Simulation summary

1. TaZnGa2 (P4/mmm): r2SCAN meta-GGA bulk elastic modulus 139 GPa
2. Be2GaAlSbAsTe2 (P2_1, monoclinic): r2SCAN+rVV10 computed energy gap 1.57 eV
3. VB3 (P63/mmc): r2SCAN meta-GGA magnetic moment per atom 0.00 μB/atom
4. Mg7Zn2As2Te6 (P-4m2, tetragonal), neutral vacant Te site (Va_Te), at the Te-rich extreme: r2SCAN+rVV10 defect formation enthalpy ΔH_f 3.46 eV
5. (001) Na3LiMo6Se8 surface (P-1, triclinic): r2SCAN meta-GGA surface energy σ 0.33 J/m^2
6. YPtAs (P63/mmc): r2SCAN meta-GGA modulus of rigidity (G) 49 GPa, E-modulus 129 GPa
7. ordered CsTe0.5Se1.5 (P-3, trigonal): r2SCAN+rVV10 cell volume per atom 44.3 Å3/atom
8. Ba6Y6RhPd24Zn8 (Amm2, orthorhombic): r2SCAN meta-GGA cell volume per atom 20.2 Å3/atom
9. LiCuZn4Al2O8 (Pm): r2SCAN meta-GGA bulk elastic modulus 127 GPa
10. VO(NO3)3 (P21/c): r2SCAN+rVV10 magnetic moment per atom 0.00 μB/atom
11. (10-2) Cu3Al4O8 surface (P2_1/c, monoclinic): r2SCAN+U surface energy σ 1.33 J/m^2
12. (211) Heusler ScPd2Sn surface: r2SCAN meta-GGA WF 3.95 eV
13. KSnF3 (P2_13, cubic): r2SCAN meta-GGA magnetic moment per atom 0.00 μB/atom
14. Mn2TaSe6 (C2/m, monoclinic): r2SCAN+rVV10 calculated density 6.44 g/cm³, formation energy with respect to competing phases 25 meV atom⁻¹, atomization energy per atom 4.25 eV atom⁻¹, density of states at the Fermi energy 0.35 per eV per atom
15. CaMgAsI (R-3m, rhombohedral): HSE06 hybrid DFT computed E_g^dir 3.23 eV
16. Pd8Au7In3 (Cmmm, orthorhombic): r2SCAN+rVV10 calculated density 14.44 g/cm³, formation energy with respect to competing phases 14 meV atom⁻¹, atomization energy per atom 4.21 eV atom⁻¹, density of states at the Fermi energy 0.28 per eV per atom